{"formula": "LaNiGe3", "sg": "I4mm", "xc": "r2SCAN", "formation energy [eV/atom]": -0.64}
{"formula": "ilmenite-type ZnMnO3", "xc": "r²SCAN+U", "formation energy [eV/atom]": -1.82}
{"formula": "InAl2N3", "sg": "Cmc21", "xc": "r2SCAN", "formation energy [eV/atom]": -1.08}
{"formula": "TiNbIr2", "sg": "I4/mmm", "xc": "r2SCAN", "formation energy [eV/atom]": -0.71}
{"formula": "β-La2WO6", "sg": "P212121", "xc": "r2SCAN", "formation energy [eV/atom]": -3.27, "experiment": "La2WO6 (phase not stated): formation enthalpy -2807 kJ/mol, or -3.233 eV/atom"}
{"formula": "CaSi7P10", "sg": "P1", "xc": "r2SCAN", "formation energy [eV/atom]": -0.30}
{"formula": "HgZnTeS", "sg": "R3m", "xc": "r²SCAN+rVV10", "formation energy [eV/atom]": -0.41}
{"formula": "Ti2VIn", "sg": "P4/mmm", "xc": "r2SCAN", "formation energy [eV/atom]": -0.19}
{"formula": "TiFeCoSi", "sg": "F-43m", "xc": "r2SCAN", "formation energy [eV/atom]": -0.57}
{"formula": "Cu2FeO2(BO3)", "sg": "P21/c", "xc": "r²SCAN+U", "formation energy [eV/atom]": -1.57}
{"formula": "Hf3Bi2Sb", "sg": "Cmcm", "xc": "optB86b-vdW", "formation energy [eV/atom]": -0.34}
{"formula": "GeMoO2", "sg": "R-3m", "xc": "r2SCAN", "formation energy [eV/atom]": -1.28}
{"formula": "Fe4Ti2O9", "sg": "P1", "xc": "r2SCAN", "formation energy [eV/atom]": -2.26}
{"formula": "PbMo6Se8", "sg": "R-3", "xc": "r2SCAN", "formation energy [eV/atom]": -0.61}
{"formula": "CuCrS2", "sg": "R3m", "xc": "PBE0", "formation energy [eV/atom]": -0.80}
{"formula": "RbHTeO3", "sg": "P-1", "xc": "r2SCAN", "formation energy [eV/atom]": -1.36}